Calculated properties

crystal & symmetry & method & remark & result \\
\hline
Cs$_{2}$KTbF$_{6}$ & I4/m & DFT-HSE06 & 4f levels left out & calculated least direct gap 8.77 eV \\
K2Zn2TeO6 & C2/m & DFT-r2SCAN & - & electron mass (at 3° from a) 0.38 m_e; electron mass (along b) 0.39 m_e; electron mass (at 3° from the normal to the ab plane) 0.57 m_e \\
C$_{8}$H$_{18}$N$_{2}$O$_{12}$Se$_{2}$V$_{2}$ & P$\bar{1}$ & r2SCAN+U+rVV10 & - & largest spin moment within a sphere 0.70 μB \\
Ti$_{5}$VIr$_{2}$ & P$\bar{4}$m2 & DFT-r2SCAN & - & volume 15 Å³/atom \\